Relaxed structures from a DFT study of Ge on Si's site at the C core of the Lomer edge dislocation in SiC (F-43m)

They can include metastable forms and reference structures, such as a clean host or a free molecule. Learned potentials proposed many of the starting structures, and made any amorphous part.

The defect in the dipole's cell (C280GeSi279), relaxed in r2SCAN:
560
Lattice="15.3561 -15.482 -1.5404 15.3562 15.482 1.5401 0 0 12.3218" pbc="T T T"
C 23.544 -3.731 -0.052
Si 15.316 -13.819 0
C 13.919 -12.651 0
C 16.97 -12.725 0
Si 15.747 -9.397 0
Si 18.827 -9.443 0
Si 12.737 -9.319 0
Si 9.729 -9.208 0
C 20.431 -8.355 0
C 14.276 -8.265 0
C 17.313 -8.305 0
C 8.187 -8.196 0
C 11.27 -8.208 0
Si 6.649 -5.162 0
Si 9.725 -5.162 0
Si 12.733 -5.073 0
Si 15.73 -4.989 0
Si 18.818 -4.949 0
Si 21.962 -4.888 -0.007
Si 25.125 -4.889 -0.007
C 8.187 -4.178 0
C 5.179 -4.06 0
C 11.196 -4.059 0
C 14.162 -3.907 0
C 17.212 -3.86 0
C 20.337 -3.791 0.001
C 26.75 -3.791 0.001
Si 7.038 -1.041 0
Si 9.336 -1.04 0
Si 4.179 -0.678 0
Si 12.196 -0.678 0
Si 1.128 -0.583 0
Si 15.246 -0.583 0
Si 18.348 -0.513 -0.001
Si 28.739 -0.513 -0.001
Si 21.528 -0.349 -0.007
Si 25.559 -0.348 -0.007
C 15.07 -14.905 1.541
Si 14.075 -11.563 1.541
Si 17.124 -11.632 1.54
C 18.76 -10.562 1.54
C 15.665 -10.489 1.54
C 12.677 -10.374 1.54
Si 8.187 -7.184 1.54
Si 11.272 -7.187 1.54
Si 14.286 -7.196 1.54
Si 17.324 -7.193 1.54
Si 20.434 -7.205 1.54
Si 23.543 -7.209 1.54
C 6.641 -6.177 1.54
C 9.734 -6.177 1.54
C 12.777 -6.119 1.54
C 15.786 -6.083 1.54
C 18.866 -6.076 1.54
C 21.988 -6.037 1.54
Si 8.187 -3.175 1.54
Si 5.252 -3.018 1.54
Si 11.123 -3.017 1.54
Si 14.037 -2.822 1.54
Si 17.087 -2.758 1.54
Si 20.233 -2.664 1.54
Si 26.854 -2.664 1.54
Ge 23.544 -2.507 1.54
C 6.772 -2.05 1.54
C 9.602 -2.05 1.541
C 3.932 -1.759 1.54
C 12.443 -1.759 1.54
C 15.458 -1.67 1.54
C 18.545 -1.609 1.54
C 28.542 -1.609 1.54
C 21.694 -1.439 1.54
C 25.393 -1.438 1.54
Si 6.236 1.434 1.54
Si 10.139 1.434 1.54
Si 3.049 1.597 1.54
Si 13.326 1.597 1.54
Si 16.415 1.663 1.54
Si 19.434 1.762 1.54
Si 27.653 1.763 1.54
Si 22.255 2.086 1.54
Si 24.832 2.087 1.54
C 8.187 2.408 1.54
C 4.78 2.654 1.54
C 11.594 2.654 1.54
C 14.761 2.757 1.54
C 17.812 2.831 1.54
C 20.7 3.049 1.54
C 26.387 3.049 1.54
C 23.544 3.323 1.54
Si 6.622 5.944 1.54
Si 9.753 5.944 1.54
Si 12.904 6.038 1.54
Si 15.984 6.085 1.54
Si 18.994 6.162 1.54
Si 22.002 6.274 1.54
C 8.187 7.109 1.54
C 11.3 7.127 1.54
C 14.418 7.177 1.54
C 17.455 7.217 1.54
C 20.461 7.274 1.54
Si 18.997 10.409 1.54
Si 12.912 10.533 1.54
Si 16.001 10.492 1.54
C 14.519 11.622 1.54
C 17.568 11.575 1.54
Si 15.316 -13.819 3.081
C 13.919 -12.65 3.082
C 16.97 -12.725 3.081
Si 15.747 -9.397 3.081
Si 18.827 -9.443 3.08
Si 12.737 -9.319 3.081
Si 9.729 -9.207 3.081
C 20.431 -8.354 3.081
C 14.276 -8.265 3.081
C 17.313 -8.305 3.081
C 8.187 -8.196 3.081
C 11.27 -8.208 3.081
Si 6.649 -5.162 3.081
Si 9.725 -5.162 3.081
Si 12.733 -5.072 3.081
Si 15.73 -4.989 3.081
Si 18.819 -4.949 3.081
Si 21.963 -4.888 3.087
Si 25.125 -4.888 3.088
C 8.187 -4.178 3.081
C 5.179 -4.06 3.08
C 11.196 -4.059 3.081
C 14.162 -3.907 3.081
C 17.212 -3.86 3.08
C 20.337 -3.791 3.08
C 26.75 -3.791 3.08
C 23.544 -3.73 3.131
Si 7.038 -1.041 3.08
Si 9.336 -1.04 3.081
Si 4.179 -0.678 3.081
Si 12.196 -0.678 3.081
Si 1.128 -0.582 3.081
Si 15.246 -0.583 3.081
Si 18.348 -0.513 3.082
Si 28.739 -0.513 3.081
Si 21.53 -0.349 3.088
Si 25.558 -0.349 3.088
C 5.898 0.376 3.08
C 10.476 0.376 3.081
C 2.8 0.515 3.081
C 13.574 0.515 3.081
C 16.66 0.577 3.081
C 19.752 0.68 3.085
C 27.336 0.68 3.084
C 22.724 1.07 3.082
C 24.364 1.07 3.081
Si 8.187 3.576 3.081
Si 4.907 3.76 3.081
Si 11.467 3.76 3.081
Si 14.607 3.85 3.081
Si 17.656 3.919 3.081
Si 20.609 4.1 3.081
Si 26.479 4.101 3.081
Si 23.544 4.288 3.081
C 6.596 4.782 3.081
C 9.778 4.782 3.081
C 12.971 4.92 3.081
C 16.066 4.993 3.081
C 19.054 5.108 3.081
C 22.013 5.269 3.081
C 25.074 5.27 3.081
Si 11.297 8.277 3.081
Si 14.407 8.288 3.081
Si 17.445 8.285 3.081
Si 20.459 8.295 3.081
C 9.744 9.445 3.081
C 12.865 9.406 3.081
C 15.944 9.399 3.081
C 18.954 9.363 3.08
Si 14.643 12.724 3.081
Si 17.694 12.66 3.08
C 16.272 13.812 3.081
C 15.068 -14.906 4.621
Si 14.075 -11.563 4.622
Si 17.123 -11.632 4.621
C 18.76 -10.562 4.621
C 15.665 -10.489 4.621
C 12.677 -10.374 4.621
Si 8.187 -7.184 4.621
Si 11.272 -7.187 4.621
Si 14.286 -7.196 4.621
Si 17.324 -7.193 4.621
Si 20.433 -7.207 4.623
Si 23.543 -7.211 4.622
C 6.641 -6.177 4.621
C 9.734 -6.177 4.621
C 12.777 -6.119 4.621
C 15.787 -6.083 4.621
C 18.866 -6.076 4.621
C 21.985 -6.043 4.625
Si 8.187 -3.175 4.621
Si 5.251 -3.018 4.621
Si 11.124 -3.017 4.621
Si 14.039 -2.822 4.621
Si 17.094 -2.759 4.621
Si 20.254 -2.666 4.62
Si 26.833 -2.666 4.62
Si 23.544 -2.542 4.632
C 6.771 -2.05 4.621
C 9.603 -2.05 4.621
C 3.931 -1.759 4.621
C 12.444 -1.759 4.621
C 15.463 -1.67 4.621
C 18.557 -1.611 4.621
C 28.53 -1.611 4.62
C 21.768 -1.479 4.62
C 25.32 -1.479 4.62
Si 6.236 1.434 4.621
Si 10.139 1.434 4.621
Si 3.049 1.597 4.621
Si 13.326 1.597 4.621
Si 16.415 1.663 4.621
Si 19.434 1.763 4.623
Si 27.653 1.763 4.623
Si 22.255 2.087 4.622
Si 24.833 2.088 4.622
C 8.187 2.408 4.621
C 4.78 2.654 4.621
C 11.594 2.654 4.621
C 14.761 2.757 4.621
C 17.812 2.832 4.622
C 20.7 3.049 4.621
C 26.387 3.049 4.621
C 23.544 3.324 4.621
Si 6.622 5.944 4.621
Si 9.753 5.944 4.621
Si 12.904 6.038 4.621
Si 15.984 6.085 4.621
Si 18.994 6.162 4.621
Si 22.002 6.274 4.621
C 8.187 7.109 4.621
C 11.3 7.127 4.621
C 14.418 7.177 4.621
C 17.455 7.217 4.621
C 20.461 7.274 4.621
Si 18.997 10.409 4.621
Si 12.912 10.533 4.621
Si 16.001 10.492 4.621
C 14.518 11.622 4.621
C 17.568 11.575 4.621
Si 15.314 -13.82 6.161
C 13.917 -12.652 6.161
C 16.969 -12.726 6.161
Si 15.747 -9.397 6.161
Si 18.827 -9.444 6.161
Si 12.737 -9.319 6.161
Si 9.729 -9.207 6.161
C 20.43 -8.356 6.162
C 14.276 -8.265 6.161
C 17.313 -8.305 6.161
C 8.187 -8.195 6.161
C 11.27 -8.207 6.161
Si 6.649 -5.162 6.161
Si 9.726 -5.162 6.161
Si 12.734 -5.072 6.161
Si 15.731 -4.989 6.161
Si 18.82 -4.949 6.161
Si 21.965 -4.882 6.163
Si 25.122 -4.882 6.163
C 8.187 -4.178 6.161
C 5.178 -4.06 6.161
C 11.196 -4.059 6.161
C 14.163 -3.907 6.161
C 17.214 -3.86 6.161
C 20.338 -3.791 6.161
C 26.749 -3.791 6.161
C 23.544 -3.694 6.168
Si 7.038 -1.041 6.161
Si 9.337 -1.04 6.161
Si 4.178 -0.678 6.161
Si 12.197 -0.678 6.161
Si 1.126 -0.583 6.161
Si 15.249 -0.583 6.161
Si 18.354 -0.515 6.161
Si 28.734 -0.515 6.161
Si 21.549 -0.364 6.161
Si 25.538 -0.364 6.161
C 5.898 0.376 6.161
C 10.477 0.376 6.161
C 2.799 0.514 6.161
C 13.575 0.514 6.161
C 16.663 0.576 6.161
C 19.759 0.674 6.161
C 27.328 0.675 6.161
C 22.725 1.069 6.161
C 24.363 1.069 6.161
Si 8.187 3.576 6.161
Si 4.907 3.76 6.161
Si 11.467 3.76 6.161
Si 14.608 3.85 6.161
Si 17.656 3.919 6.162
Si 20.609 4.101 6.161
Si 26.478 4.101 6.161
Si 23.544 4.288 6.162
C 6.596 4.782 6.161
C 9.779 4.782 6.161
C 12.971 4.92 6.161
C 16.066 4.993 6.161
C 19.054 5.108 6.161
C 22.013 5.27 6.161
C 25.074 5.27 6.161
Si 11.298 8.274 6.163
Si 14.407 8.289 6.161
Si 17.445 8.286 6.161
Si 20.459 8.295 6.161
C 9.746 9.439 6.165
C 12.865 9.406 6.161
C 15.944 9.399 6.161
C 18.954 9.363 6.161
Si 14.637 12.723 6.161
Si 17.691 12.66 6.161
C 16.268 13.812 6.161
C 15.068 -14.906 7.701
Si 14.075 -11.563 7.701
Si 17.123 -11.633 7.701
C 18.759 -10.563 7.701
C 15.665 -10.489 7.701
C 12.677 -10.374 7.701
Si 8.187 -7.184 7.701
Si 11.272 -7.187 7.701
Si 14.287 -7.196 7.701
Si 17.324 -7.193 7.701
Si 20.433 -7.206 7.701
Si 23.543 -7.21 7.701
C 6.641 -6.177 7.701
C 9.734 -6.177 7.701
C 12.777 -6.119 7.701
C 15.787 -6.083 7.701
C 18.866 -6.076 7.701
C 21.987 -6.038 7.701
Si 8.187 -3.175 7.701
Si 5.251 -3.018 7.701
Si 11.124 -3.017 7.701
Si 14.04 -2.822 7.701
Si 17.095 -2.759 7.701
Si 20.255 -2.667 7.701
Si 26.832 -2.666 7.701
Si 23.543 -2.539 7.701
C 6.771 -2.05 7.701
C 9.603 -2.05 7.701
C 3.93 -1.759 7.701
C 12.444 -1.759 7.701
C 15.463 -1.671 7.701
C 18.558 -1.611 7.701
C 28.529 -1.611 7.701
C 21.77 -1.48 7.701
C 25.317 -1.48 7.701
Si 6.236 1.434 7.701
Si 10.139 1.434 7.701
Si 3.048 1.597 7.701
Si 13.327 1.597 7.701
Si 16.417 1.662 7.701
Si 19.438 1.759 7.701
Si 27.65 1.76 7.701
Si 22.255 2.086 7.701
Si 24.833 2.086 7.701
C 8.187 2.408 7.701
C 4.78 2.654 7.701
C 11.595 2.654 7.701
C 14.762 2.756 7.701
C 17.814 2.83 7.701
C 20.701 3.048 7.701
C 26.387 3.049 7.701
C 23.544 3.323 7.701
Si 6.621 5.943 7.702
Si 9.753 5.943 7.702
Si 12.904 6.038 7.702
Si 15.984 6.085 7.701
Si 18.994 6.163 7.701
Si 22.002 6.275 7.701
C 8.187 7.108 7.702
C 11.301 7.126 7.702
C 14.418 7.177 7.701
C 17.455 7.217 7.701
C 20.461 7.275 7.701
Si 18.997 10.409 7.701
Si 12.911 10.533 7.701
Si 16 10.493 7.701
C 14.517 11.622 7.701
C 17.568 11.575 7.701
Si 15.316 -13.819 9.241
C 13.919 -12.65 9.24
C 16.97 -12.725 9.241
Si 15.747 -9.397 9.241
Si 18.827 -9.444 9.241
Si 12.737 -9.319 9.241
Si 9.729 -9.207 9.241
C 20.43 -8.356 9.24
C 14.276 -8.265 9.241
C 17.313 -8.305 9.241
C 8.187 -8.196 9.242
C 11.27 -8.208 9.241
Si 6.649 -5.162 9.242
Si 9.726 -5.162 9.242
Si 12.734 -5.072 9.242
Si 15.731 -4.989 9.241
Si 18.82 -4.949 9.241
Si 21.965 -4.882 9.24
Si 25.122 -4.882 9.24
C 8.187 -4.178 9.242
C 5.178 -4.06 9.242
C 11.196 -4.059 9.242
C 14.163 -3.907 9.242
C 17.214 -3.86 9.241
C 20.338 -3.791 9.241
C 26.749 -3.791 9.241
C 23.544 -3.695 9.234
Si 7.038 -1.041 9.241
Si 9.337 -1.04 9.242
Si 4.178 -0.678 9.242
Si 12.197 -0.678 9.241
Si 1.126 -0.583 9.242
Si 15.249 -0.583 9.241
Si 18.354 -0.515 9.241
Si 28.734 -0.515 9.241
Si 21.549 -0.364 9.241
Si 25.538 -0.364 9.241
C 5.898 0.376 9.241
C 10.477 0.376 9.242
C 2.799 0.514 9.242
C 13.575 0.514 9.242
C 16.663 0.576 9.242
C 19.759 0.674 9.241
C 27.328 0.675 9.241
C 22.725 1.069 9.241
C 24.363 1.069 9.241
Si 8.187 3.576 9.242
Si 4.907 3.76 9.241
Si 11.468 3.76 9.242
Si 14.608 3.849 9.241
Si 17.656 3.919 9.241
Si 20.609 4.1 9.241
Si 26.478 4.101 9.241
Si 23.544 4.288 9.241
C 6.596 4.781 9.242
C 9.779 4.781 9.242
C 12.972 4.919 9.241
C 16.066 4.993 9.241
C 19.054 5.108 9.241
C 22.013 5.27 9.241
C 25.074 5.27 9.241
Si 11.297 8.276 9.241
Si 14.407 8.289 9.242
Si 17.444 8.286 9.241
Si 20.459 8.295 9.241
C 9.744 9.444 9.241
C 12.865 9.406 9.241
C 15.944 9.399 9.242
C 18.954 9.363 9.241
Si 14.636 12.723 9.242
Si 17.691 12.66 9.241
C 16.267 13.812 9.242
C 15.071 -14.905 10.781
Si 14.075 -11.563 10.781
Si 17.124 -11.632 10.782
C 18.76 -10.562 10.782
C 15.665 -10.489 10.782
C 12.677 -10.374 10.782
Si 8.187 -7.184 10.782
Si 11.272 -7.187 10.782
Si 14.286 -7.196 10.782
Si 17.324 -7.193 10.781
Si 20.433 -7.208 10.779
Si 23.543 -7.211 10.78
C 6.641 -6.177 10.782
C 9.734 -6.177 10.782
C 12.777 -6.119 10.782
C 15.786 -6.083 10.781
C 18.866 -6.076 10.781
C 21.984 -6.043 10.777
Si 8.187 -3.175 10.782
Si 5.251 -3.018 10.782
Si 11.123 -3.017 10.782
Si 14.039 -2.822 10.782
Si 17.094 -2.759 10.782
Si 20.254 -2.666 10.782
Si 26.833 -2.666 10.782
Si 23.544 -2.542 10.77
C 6.771 -2.05 10.781
C 9.603 -2.05 10.782
C 3.931 -1.759 10.782
C 12.444 -1.759 10.782
C 15.462 -1.67 10.782
C 18.556 -1.611 10.782
C 28.531 -1.611 10.782
C 21.767 -1.478 10.783
C 25.32 -1.478 10.783
Si 6.236 1.434 10.782
Si 10.139 1.434 10.782
Si 3.049 1.597 10.782
Si 13.326 1.597 10.782
Si 16.415 1.663 10.781
Si 19.434 1.762 10.779
Si 27.653 1.763 10.779
Si 22.255 2.087 10.781
Si 24.833 2.088 10.781
C 8.187 2.408 10.782
C 4.78 2.654 10.782
C 11.594 2.654 10.782
C 14.761 2.757 10.782
C 17.812 2.832 10.781
C 20.7 3.049 10.781
C 26.387 3.049 10.781
C 23.543 3.324 10.781
Si 6.621 5.943 10.781
Si 9.753 5.943 10.781
Si 12.904 6.037 10.781
Si 15.984 6.085 10.782
Si 18.994 6.162 10.782
Si 22.002 6.274 10.782
C 8.187 7.108 10.781
C 11.301 7.126 10.781
C 14.418 7.177 10.782
C 17.455 7.217 10.782
C 20.461 7.274 10.782
Si 18.997 10.409 10.782
Si 12.911 10.533 10.782
Si 16 10.493 10.782
C 14.517 11.622 10.782
C 17.568 11.575 10.782
C 5.898 0.376 12.322
C 10.476 0.376 12.322
C 2.8 0.515 12.322
C 13.574 0.515 12.322
C 16.66 0.577 12.322
C 19.751 0.68 12.318
C 27.336 0.68 12.318
C 22.723 1.069 12.321
C 24.364 1.07 12.321
Si 8.187 3.576 12.322
Si 4.907 3.76 12.322
Si 11.467 3.76 12.322
Si 14.607 3.85 12.322
Si 17.656 3.919 12.322
Si 20.609 4.1 12.322
Si 26.479 4.101 12.322
Si 23.544 4.288 12.322
C 6.596 4.782 12.322
C 9.779 4.782 12.322
C 12.971 4.92 12.322
C 16.066 4.993 12.322
C 19.054 5.108 12.322
C 22.013 5.269 12.322
C 25.074 5.27 12.322
Si 11.298 8.274 12.32
Si 14.407 8.288 12.322
Si 17.445 8.285 12.322
Si 20.459 8.295 12.322
C 9.747 9.439 12.318
C 12.865 9.406 12.322
C 15.944 9.399 12.322
C 18.954 9.363 12.322
Si 14.637 12.724 12.322
Si 17.692 12.66 12.322
C 16.268 13.812 12.322
